Simulation summary

When the vapor-phase ligand metathesis of BHCl2 with SiH4 giving BH2Cl and SiH3Cl is calculated with transition-state theory with Eckart tunneling on ωB97M-V//ωB97X-D3(BJ) (remark: not checked against measurements), the log₁₀[k_∞(100 °C)/(cm³ molec⁻¹ s⁻¹)] is -25.2, the log₁₀[k_∞(200 °C)/(cm³ molec⁻¹ s⁻¹)] is -22.7, the log₁₀[k_∞(300 °C)/(cm³ molec⁻¹ s⁻¹)] is -21.0 and the log₁₀[k_∞(400 °C)/(cm³ molec⁻¹ s⁻¹)] is -19.7.
We ran DFT-r2SCAN on vacancy-compensated Ho-doped Pca2₁ Hf0.5Zr0.5O2, Ho on 18.8% of cation sites and vacancies on 4.69% of O sites (zero stress, single Hf13Zr13Ho6O61 SQS, single domain, axis 1 ∥ long axis, axis 3 ∥ P (fluorite reference)) (remark: not checked against measurements; the polar phase is strongly distorted; a more distorted form of the stress-free polar phase is lower; functionals disagree widely) and found that its piezo coefficient d33 is -0.4 pm/V and its effective piezoelectric coefficient d33,f of a clamped film along c is -0.54 pm/V.